Computed values

Formula  Space group  Case  Functional  Remark  Result
vysotskite (PdS)  P42/m  -  r2SCAN+D3(BJ)-ATM  -  theoretical ε(lowest unoccupied) − ε(highest occupied) 0.172 eV
Co4Fe4PdPt3Ni4  C2/m  -  PET-OMat-S (machine-learned potential)  -  formation energy -0.07 eV per atom
NbVI6  P-31m  neutral Ar interstitial, 24-atom cell, from the pure elements  MACE-MPA-0 (machine-learned potential)  doubtful: it includes the strain energy of another functional's geometry  formation energy 1.12 eV
L12 Pd3Sn  -  Si substitutional on Sn (SiSn), 1-in-8 replacement  HSE06  doubtful: it includes the strain energy of another functional's geometry  energy of substitution 0.82 eV
ordered AlAs0.2Sb0.8  I-4  P substitutional on Sb (PSb), 1-in-16 replacement  HSE06  -  energy of substitution -0.58 eV
PbSnSSe  P2/m  -  r2SCAN  -  a-axis length 7.346 Å; cell length b 4.242 Å; lattice parameter c 7.350 Å
BaTi2HfO6  Pmn21  Y substitutional on Ba (YBa), 1-in-4 replacement  r2SCAN50  -  theoretical maximum gap around the Fermi energy 3.226 eV; net spin magnetisation per cell 9 μB; maximum local spin moment 1.001 μB
SrGeF  R-3m  -  r2SCAN  -  a-axis length 4.087 Å; lattice parameter c 25.98 Å; calculated density 4.751 g cm⁻³; average distance from each atom to its closest neighbor 2.522 Å; smallest interatomic separation 2.500 Å
MnHfAs2O8  I-4m2  S substitutional on O (SO) (2-fold site), 1-in-24 replacement  r2SCAN  not the ground state  theoretical maximum gap around the Fermi energy 2.058 eV; theoretical ε(lowest unoccupied) − ε(highest occupied) 2.058 eV
Sc2TeSe  P63/mmc  -  HSE06  doubtful: it includes the strain energy of another functional's geometry  formation energy -1.58 eV per atom
Sr2Sn3O8  C2/m  (110) surface, 16.7 Å film  HSE06  -  theoretical minimum direct band gap 3.676 eV
ordered Ga0.5Al0.5Sb  C222  Se substitutional on Sb (SeSb), 1-in-16 replacement  PET-OMat-S (machine-learned potential)  doubtful: it relaxed to a cell whose proportions differ from the given one's by over 8%  energy of substitution -0.48 eV